Q: What does DFT (r2SCAN) give for the 21 Ga atoms in amorphous indium gallium zinc oxide with an atomic ratio of In:Ga:Zn = 1:3:6 (pristine structure from quench run 7) (remark: not checked against measurements; a learned potential made the glass)?
A: The mean initial-state Ga 1s binding-energy shift (of the 20 bonded to 4 O, relative to the mean of all) is 0.01 eV.

Task: estimate the DFT (r2SCAN) result for the 12 Ga atoms in amorphous In-Ga-Zn oxide (In:Ga:Zn = 2:1:3) (defect-free, quenched sample 7) (remark: not checked against measurements; a learned potential made the glass).
Answer: mean initial-state Ga 1s binding-energy shift (of the 11 bonded to 4 O, relative to the mean of all) -0.02 eV

Q: What does DFT (r2SCAN) give for the 36 Ga atoms in amorphous indium gallium zinc oxide with an atomic ratio of In:Ga:Zn = 1:2:1 (pristine structure from quench run 8) (remark: not checked against measurements; a learned potential made the glass)?
A: The mean initial-state Ga 1s binding-energy shift (of the 18 bonded to 4 O, relative to the mean of all) is -0.03 eV and the mean initial-state Ga 1s binding-energy shift (of the 16 bonded to 5 O, relative to the mean of all) is 0.05 eV.